Computed values

Compound; Symmetry; Case; Functional; Result
CoNiPd; C2/m; (001) face, film thickness 10.1 Å; r2SCAN+rVV10; "D(E) averaged from about 0.2 eV below to about 0.2 eV above E_F 0.749 states/eV per atom; spin polarization near the Fermi level -65.47 %; highest spin moment of any atom 2.164 Bohr magnetons"
Ru6Pt; C2/m; neutral Pt vacancy, 35-atom cell; r2SCAN+SOC; D(E) averaged from about 0.4 eV below to about 0.4 eV above E_F 1.042 states/eV per atom